First-principles data

crystal & case & method & remark & estimated outward kinetic energy of the ejected W atom after a recoil of 11.34 eV [eV] & estimated outward kinetic energy of the ejected W atom after a recoil of 14.57 eV [eV] \\
\hline
initially bare W(110), then modified (added H: 7.1 per nm²) & recoil ejection of W from the surface, kick along the outward normal to the W atom, which has 10 W-W and 3 W-H bonds to the surface and lies 1.07 Å below the highest atom, 0.85 nm² cell at 0 K & r2SCAN molecular dynamics & not checked against measurements; the free atom's calculated spin isn't the real one's & 0.46 & 3.84 \\